Calculated properties

Q: What does r2SCAN ΔSCF on r2SCAN+rVV10 geometries give for a surface O atom (bonded to 2 Ti, and to In of the adsorbate; level with the adsorbate-free surface's top heavy atom; one of 2 alike) beside the adsorbed product of the step InMe3 → InMe2* + Me* on clean rutile TiO2(110) surface (coverage = 0.87/nm2) (remark: its lab check passed, but had no case like this; the product may have lower forms)?
A: The binding energy Eb of the oxygen 1s level with respect to the vacuum level of the surface without adsorbates (calibrated to one measured line) is 535.67 eV, the ΔEB(O 1s) relative to the substrate line is -0.39 eV, the initial-state contribution to the substrate-referenced oxygen 1s binding-energy shift is -0.46 eV and the final-state term of ΔEB(O 1s) relative to the substrate peak is 0.07 eV.

Task: estimate the HSE06 ΔSCF on r2SCAN+rVV10 geometries result for a surface O atom (bonded to Ta, and to Ta of the adsorbate; 0.4 Å below the adsorbate-free surface's top heavy atom) beside the adsorbed product of the step O-Ta(NtBu)(NEt2)2* + H2O → O-Ta(NtBu)(NEt2)(OH)* + HNEt2 (earlier: Ta(NtBu)(NEt2)3 binds at O-H and loses NEt2 as HNEt2) on a-Ta2O5 (4.7 OH/nm²) (coverage = 0.79/nm2) (remark: its lab check passed, but had no case like this; one small patch, and a learned potential made the glass; the surface is metastable, as it has a lower form; the product may have lower forms).
Answer: binding energy Eb of the oxygen 1s level with respect to the vacuum level of the surface without adsorbates (calibrated to one measured line) 536.06 eV and ΔEB(O 1s) relative to the substrate line 0.75 eV

Task: estimate the HSE06 ΔSCF on r2SCAN+rVV10 geometries result for a surface O atom (bonded to H and Si, and to Zn of the adsorbate; 0.1 Å above the adsorbate-free surface's top heavy atom) beside the adsorbed product of the step O-ZnCl* + H → O-Zn* + HCl (earlier: ZnCl2 binds at O-H and loses Cl as HCl) on α-cristobalite SiO2(101) with 4.9 Q³ silanols/nm² (coverage = 0.61/nm2) (remark: its lab check passed, but had no case like this; the product may have lower forms).
Answer: binding energy Eb of the oxygen 1s level with respect to the vacuum level of the surface without adsorbates (calibrated to one measured line) 539.48 eV and ΔEB(O 1s) relative to the substrate line 1.53 eV

Task: estimate the LAK ΔSCF on r2SCAN geometries result for an O atom (bonded to 1 Si at 1.62 Å and 1 Ru at 1.98 Å with an angle of 117°; 3.2 Å from the defect's centre; 1.9 Å into the amorphous SiO2 from the electrode's outer plane) at Si on Ru's site (in the electrode's outer plane) in a stack of amorphous SiO2 between Ru(0001) electrodes with 1.1 more O per nm² (remark: atoms' shifts narrowly missed their lab check; one small model of the interface; the oxide's binding energies are probably too high).
Answer: O 1s BE (vs. EF, calibrated to one measured line) 529.40 eV